Computed values

Task: estimate the r2SCAN+rVV10 result for orthorhombic AgSn2SbTe4 (Cmmm).
Answer: total magnetic moment per atom 0.0 Bohr magnetons per atom

Q: What does DFT (r2SCAN) give for orthorhombic LaN (lanthanum mononitride) (Cmcm)?
A: The total magnetic moment per atom is 0.0 Bohr magnetons per atom.

Task: estimate the hybrid DFT (HSE06) result for rhombohedral zinc tungsten oxide (Zn3WO6) (R-3).
Answer: formation energy from the elements -1.7 eV atom⁻¹

Q: What does DFT (r2SCAN) give for tetragonal La8O8Te3Se (P4/mmm)?
A: The fraction of the phonon thermal conductivity carried by interband tunneling at 300 K (r2SCAN BTE) is 4 %, the κL,max/κL,min (r2SCAN, 300 K) is 3.4, the minimum over directions of the r2SCAN lattice thermal conductivity (LTC) at 300 K is 2.25 W/mK, the r2SCAN average phonon linewidth-to-frequency ratio at 300 K is 1.9 %, the lattice thermal conductivity along the most conductive direction at 300 K (BTE, r2SCAN) is 7.71 W/mK and the r2SCAN BTE mean free path Λ50 at 50% thermal conductivity accumulation at 300 K is 14.3 nm.

Task: estimate the DFT (r2SCAN) result for As8O11 (P1).
Answer: average volume per atom 17 Å³/atom

Task: estimate the r2SCAN+rVV10 result for PtSi2P2 (Cc).
Answer: total magnetic moment per atom 0.0 Bohr magnetons per atom

Q: What does r2SCAN+rVV10 give for KPbSnH (P3m1)?
A: The mass density is 5.34 g/cm³ and the crystal binding energy relative to isolated atoms is 2.64 eV atom⁻¹.

Task: estimate the DFT (r2SCAN) result for ullmannite-type BiIrTe.
Answer: high-frequency dielectric constant ε∞ 23.51, lowest zone-centre optical mode frequency 78 cm^-1, ω_max(Γ) with LO–TO splitting 192 cm^-1 and mean polar phonon frequency 121 cm^-1

Task: estimate the DFT-PBEsol result for Ca2TaWN4 (P-6m2).
Answer: logarithmically averaged phonon energy ħω_log 27.7 meV, intrinsic London penetration depth 93 nm, superconducting coherence length in the clean limit 36 nm, superconducting gap variation over the Fermi surface 96 % and λ⟨ω²⟩ 1033 meV²

Task: estimate the HSE06+D3 result for tetragonal ScOI (scandium oxyiodide) (P4/nmm).
Answer: computed VBM–CBM gap 3.1 eV

Experiment gives ZnSiP2 (I-42d) an electronic permittivity of 9.68 (along c, 300 K, infrared reflectivity).
Q: What does DFT (r2SCAN) give for chalcopyrite ZnSiP2 (I-42d)?
A: The electronic contribution to the dielectric constant from r2SCAN is 9.45.

Task: estimate the r2SCAN, averaged at 300 K result for ZrSnN2 (R3m).
Answer: direction-averaged hole mass 1.16 m_e

Task: estimate the DFT-PBE result for tetragonal BaNi2B2C2 (I4/mmm).
Answer: total magnetic moment per atom 0.0 Bohr magnetons per atom

Task: estimate the DFT-PBEsol result for cubic ordered Sr0.5Ca0.5Hg (Fm-3m).
Answer: average volume per atom 28 Å³/atom

Task: estimate the r2SCAN+U result for LiNi2FeO4 (P4/mmm).
Answer: average volume per atom 9 Å³/atom

Q: What does r2SCANh give for hexagonal zinc aluminum molybdenum oxide (Zn4Al4Mo3O16) (P63mc)?
A: The average volume per atom is 10 Å³/atom.